Simulation summary

Formula	Symmetry	System	expt.	Theory	Remark	Net moment [μB per atom]
MoVZr2	No. 225	-	-	HSE06	not the ground state	1.04
CoGa2Nb	No. 123	-3% [100] uniaxial strain	-	optB86b-vdW+SOC	-	0.07
FeMo2	No. 164	under 2.5 GPa pressure	-	r2SCAN	-	0.76
Cu4Ti3	No. 139	-	-	rev-vdW-DF2	-	0.05
GeO4V	No. 82	-3% [001] uniaxial strain	-	HSE06	-	0.17
CuMn	No. 123	-	-	r2SCAN+SOC	-	0.00
GeNbNi	No. 216	keeping the NbNiSn lattice	-	r2SCAN	-	0.00
Eu3Se2Sn2Te3	No. 160	-	-	PBEsol	-	2.10
L12 Fe3Ge	-	-	saturation moment per atom = 1.65 μB (cubic L1_2 (ε1), 0 K)	PBEsol	-	1.56
ordered WVS0.5Se3.5	No. 156	keeping the W2Mo2SSe7 lattice	-	LDA	-	0.13
CrLi2S4Ti	No. 10	-	-	SCAN	-	0.50
Ag2IrTi	No. 123	-	-	r2SCAN+SOC	-	0.20
TaRu2Cu	I-4m2	on the lattice of TaRu2Pt	-	LDA	-	0.00
Ge2MnSe4	No. 166	-	-	r2SCAN+rVV10	-	0.51
CCo2RuSc	No. 123	(001) in-plane biaxial strain of +2%, no out-of-plane cell relaxation	-	TASK	-	0.34
Al2EuPdZn	No. 42	-	-	r2SCAN	-	1.39